Crystal	Space group	Method	Net magnetic moment [μB per atom]
K2Na3V5O10	R-3m, #166	DFT-r2SCAN	0.0
HfZrI4	Pmn21	r2SCAN+rVV10	0.0
gold(I) chloride (AuCl)	I4_1/amd, #141	rev-vdW-DF2	0.0
FeGaAl	Fdd2, #43	DFT-r2SCAN	0.0